Task: estimate the PBEsol result for Cu₂RhMg₃ (space group P4/mmm, tetragonal).
Answer: density of electronic states g(E) within roughly 0.2 eV on either side of the Fermi level 0.328 states/eV per atom, VRH shear modulus G 41.69 GPa, Hill Young's modulus EH 108.2 GPa, elastic stiffness c11 118.2 GPa, elastic stiffness c12 81.65 GPa and elastic stiffness c13 74.71 GPa

Q: What does SCAN give for SnGe₄Pb (space group Imm2, orthorhombic) (at 3 GPa)?
A: The density of electronic states g(E) within roughly 0.2 eV on either side of the Fermi level is 0.131 states/eV per atom.